{"compound": "α-cristobalite SiO2(101) surface with 4.9 Si-CH3 groups per nm²", "system": "surface O atom (bonded to 2 Si; 2.8 Å below the surface's top heavy atom; one of 8 alike)", "method": "r2SCAN+rVV10", "distance from O to its nearest bonded Si neighbour [Å]": 1.61, "longest O–Si bond [Å]": 1.63}
{"compound": "silicon (111) surface with one CH3 bonded to every outermost atom", "system": "O atom (bonded to 2 Si of the surface) of reacted H2O2 (split into H2O (with no bond to the surface) and O (on Si)), surface concentration Γ = 0.87 nm⁻²", "method": "r2SCAN+rVV10", "remark": "other products may be lower", "distance from O to the nearest surface Si atom [Å]": 1.63, "d_max(O–Si_surf) [Å]": 1.65, "Δz above the uppermost heavy atom of the adsorbate-free surface [Å]": -1.6}
{"compound": "bare β-Si3N4(0001)", "system": "O atom (bonded to 2 Si of the surface) of reacted O3 (split into O (on Si) and O2 (on N and Si)), coverage 0.67 per nm²", "method": "r2SCAN+rVV10", "remark": "the surface is metastable, as it has a lower form; other products may be lower", "distance from O to the nearest surface Si atom [Å]": 1.62, "d_max(O–Si_surf) [Å]": 1.64, "Δz above the uppermost heavy atom of the adsorbate-free surface [Å]": -0.4}